Calculated properties

Q: What does HSE06+D3 give for Cl<sub>8</sub>S (P1)?
A: The calculated lowest direct bandgap is 3.48 eV and the volumetric mass density is 1.99 g/cm^3.

Task: estimate the r2SCAN result for Au<sub>5</sub>Rb<sub>4</sub> (R-3m).
Answer: V/N 32.6 Å3/atom

Q: What does r2SCAN give for Fe<sub>6</sub>Ge<sub>4</sub>LiSn<sub>2</sub> (P6/mmm)?
A: The volumetric mass density is 7.49 g/cm^3, the formation energy ΔE<sub>cp</sub> relative to the most competing phases is 56 meV/atom, the crystal binding energy relative to isolated atoms is 4.01 eV/atom and the electronic density of states at the Fermi level N(E<sub>F</sub>) is 0.43 per eV per atom.

Task: estimate the r²SCAN+rVV10 result for MgMnTe2 (Imm2).
Answer: max. AM spin splitting 0.70 eV, mean altermagnetic spin-splitting energy ⟨ΔE⟩ 0.127 eV and E(lowest non-altermagnetic order) − E(lowest altermagnetic order) 7.6 meV per magnetic atom

Q: What does r²SCAN+U give for CoIrLu<sub>2</sub>O<sub>6</sub> (P2<sub>1</sub>/c)?
A: The bulk modulus K is 180 GPa.

Q: What does PBEsol against the same mixture give for B<sub>6</sub>BaCo<sub>12</sub> (R-3m) (compare: mixture)?
A: The ΔE vs. competing-phase mixture (PBEsol) is -127 meV/atom.

Task: estimate the PBE result for Cs<sub>4</sub>GdKS<sub>4</sub> (I-4).
Answer: volumetric mass density 3.57 g/cm^3, formation energy ΔE<sub>cp</sub> relative to the most competing phases 54 meV/atom and crystal binding energy relative to isolated atoms 3.29 eV/atom

Q: What does r2SCAN give for Li<sub>2</sub>S<sub>4</sub>W (P-42c)?
A: The net magnetic moment μ is 0.00 μB/atom.

Task: estimate the r2SCAN result for Ir<sub>3</sub>Mo (Pmmn).
Answer: volumetric mass density 19.37 g/cm^3, formation energy ΔE<sub>cp</sub> relative to the most competing phases 29 meV/atom, crystal binding energy relative to isolated atoms 7.08 eV/atom and electronic density of states at the Fermi level N(E<sub>F</sub>) 0.62 per eV per atom

Task: estimate the PBE result for Na3As-type Na<sub>3</sub>P.
Answer: volumetric mass density 1.75 g/cm^3 and crystal binding energy relative to isolated atoms 2.04 eV/atom
Measurements on it find a density of 1.75 g/cm³ (X-ray density).

Q: What does r2SCAN give for Be<sub>11</sub>Fe<sub>6</sub>Gd<sub>2</sub> (R-3m)?
A: The modulus of elasticity in shear is 72 GPa and the tensile modulus is 177 GPa.

Task: estimate the r²SCAN+rVV10 result for As<sub>4</sub>Be<sub>3</sub>K<sub>2</sub>Si (Cm).
Answer: bulk modulus (K) 42 GPa, modulus of elasticity in shear 24 GPa and tensile modulus 61 GPa

Task: estimate the r2SCAN result for Cr<sub>5</sub>Cs<sub>6</sub>S<sub>8</sub> (Cm).
Answer: volumetric mass density 3.59 g/cm^3, formation energy ΔE<sub>cp</sub> relative to the most competing phases 31 meV/atom and crystal binding energy relative to isolated atoms 3.48 eV/atom

Q: What does r2SCAN give for Mn6Fe3Ga (I41md)?
A: The formation energy per atom is 0.01 eV/atom.

Task: estimate the r²SCAN+rVV10 result for RbNi4O8 (Cmcm).
Answer: volumetric mass density 4.09 g/cm^3, formation energy ΔE<sub>cp</sub> relative to the most competing phases 1 meV/atom, crystal binding energy relative to isolated atoms 4.49 eV/atom and electronic density of states at the Fermi level N(E<sub>F</sub>) 0.15 per eV per atom

Q: What does PBE give for TlBr (P4/nmm)?
A: The net magnetic moment μ is 0.00 μB/atom.

Q: What does PBE give for Be<sub>2</sub>Gd (Fd-3m)?
A: The formation energy per atom is 0.11 eV/atom.

Task: estimate the r2SCAN result for Rh<sub>2</sub>WZn (Fm-3m).
Answer: net magnetic moment μ 0.25 μB/atom

Q: What does r2SCAN give for PTeO3F3 (P21/c)?
A: The net magnetic moment μ is 0.00 μB/atom.

Q: What does HSE06 give for MnNaP (P4/nmm)?
A: The calculated lowest direct bandgap is 2.18 eV and the volumetric mass density is 3.08 g/cm^3.
In the lab, it shows a density of 3.13 g/cm³ (Cu2Sb type, measured density).

Q: What does r²SCAN+rVV10 give for F<sub>5</sub>O<sub>2</sub>Sn<sub>2</sub>Ta (P-1)?
A: The formation energy per atom is -2.75 eV/atom.

Q: What does HSE06 give for GaH<sub>2</sub>Rb (Cmcm)?
A: The calculated band gap E<sub>g</sub> is 1.60 eV.

Q: What does r2SCAN give for Cs<sub>3</sub>O<sub>3</sub>Sc (C2/m)?
A: The net magnetic moment μ is 0.00 μB/atom.

Q: What does r²SCAN+U give for Cl<sub>6</sub>Mn<sub>2</sub>Ni (P-1)?
A: The maximum local magnetic moment is 4.47 μB, the net magnetization is 0.60 T and the energy change from FM to the most stable non-FM ordering is -21.4 meV per magnetic atom.

Task: estimate the r2SCAN result for CaF<sub>6</sub>U (P-6m2) (remark: the magnetic order is undecided).
Answer: net magnetic moment μ 0.25 μB/atom

Task: estimate the r²SCAN+rVV10 result for nadorite (ClO<sub>2</sub>PbSb).
Answer: formation energy per atom -1.51 eV/atom

Q: What does r2SCAN give for YAlF6 (Fm-3m)?
A: The volumetric mass density is 3.04 g/cm^3 and the crystal binding energy relative to isolated atoms is 5.76 eV/atom.

Q: What does r2SCAN give for W3MoO8 (P2)?
A: The V/N is 10.9 Å3/atom.

Task: estimate the r²SCAN+rVV10 result for AgO<sub>3</sub>Sb (P-31c).
Answer: calculated band gap E<sub>g</sub> 0.55 eV
Measurements on AgO3Sb (phase not stated) find a band gap of 2.4 eV.

Q: What does r2SCAN give for UVC2 (Pnma)?
A: The V/N is 11.9 Å3/atom.

Task: estimate the r2SCAN result for Al<sub>2</sub>La<sub>3</sub>Sm (Pmc2<sub>1</sub>).
Answer: formation energy per atom -0.31 eV/atom

Task: estimate the r2SCAN result for CaMn<sub>2</sub>NaO<sub>4</sub> (C2/m) (remark: the magnetic order is undecided).
Answer: net magnetic moment μ 0.12 μB/atom